Computed values

KBCl$_{4}$ (potassium tetrachloroborate) in I4$_{1}$/a by GGA-PBE => enthalpy of formation -1.3 eV per atom
SrCuF5 in C2/c by HSE06 hybrid DFT => enthalpy of formation -2.6 eV per atom
Na(BF$_{4}$)Ne in Pc by r2SCAN meta-GGA => enthalpy of formation -2.7 eV per atom
Hf$_{7}$Ge$_{2}$O$_{18}$ in P321 by HSE06 hybrid DFT => enthalpy of formation -3.1 eV per atom
GdNiGa in P$\bar{6}$2m by r2SCAN meta-GGA => enthalpy of formation -0.6 eV per atom
U$_{2}$Si in Pnma by r2SCAN meta-GGA => enthalpy of formation -0.3 eV per atom
Sr$_{3}$Lu$_{2}$O$_{5}$Br$_{2}$ in I4/mmm by HSE06 hybrid DFT => enthalpy of formation -3.0 eV per atom
Ca$_{6}$Au$_{2}$Pb in Immm by r2SCAN meta-GGA => enthalpy of formation -0.6 eV per atom
Ti$_{2}$NiB$_{2}$ in Immm by r2SCAN meta-GGA => enthalpy of formation -0.7 eV per atom
Sc$_{2}$CrBe$_{3}$ in P6$_{3}$/mmc by r2SCAN meta-GGA => enthalpy of formation 0.0 eV per atom
Mn$_{2}$FeCl$_{7}$ in P$\bar{1}$ by r²SCAN+rVV10 => enthalpy of formation -1.4 eV per atom
LiFe2F6 in P312 by r²SCAN+U => enthalpy of formation -2.7 eV per atom
B$_{2}$O$_{3}$ (boric oxide) in P2$_{1}$2$_{1}$2$_{1}$ by r²SCAN+rVV10 => enthalpy of formation -2.5 eV per atom; vs lab value: B2O3 (phase not stated): formation enthalpy = -1273 kJ/mol, or -2.639 eV/atom (298 K)
Mg$_{3}$O(CN$_{2}$)$_{2}$ in P$\bar{3}$m1 by r2SCAN meta-GGA => enthalpy of formation -1.2 eV per atom
AuSeBr in P2$_{1}$/c by r²SCAN+D4 => enthalpy of formation -0.2 eV per atom
MgFeAs in P$\bar{6}$2m by r2SCAN meta-GGA => enthalpy of formation -0.3 eV per atom
Ta$_{7}$Os$_{2}$B$_{4}$ in Immm by GGA-PBE => enthalpy of formation -0.6 eV per atom
KTlPb2S3 in C2/m by r²SCAN+rVV10 => enthalpy of formation -0.7 eV per atom
NaPbBiTe$_{3}$ in Imm2 by r²SCAN+rVV10 => enthalpy of formation -0.6 eV per atom
LiAlGeO4 in R3 by r2SCAN meta-GGA => enthalpy of formation -2.5 eV per atom
MnAlF$_{5}$ in Cmcm by GGA-PBE => enthalpy of formation -3.0 eV per atom
Cu$_{3}$GeO$_{5}$ in Pmm2 by GGA-PBEsol => enthalpy of formation -0.9 eV per atom
K$_{2}$PtSe$_{2}$ in Immm by rev-vdW-DF2 => enthalpy of formation -0.9 eV per atom
As2SO6 in P21212 by r²SCAN+rVV10 => enthalpy of formation -1.3 eV per atom; vs lab value: As2SO6 (phase not stated): formation enthalpy = -1194.3 kJ/mol (298.15 K)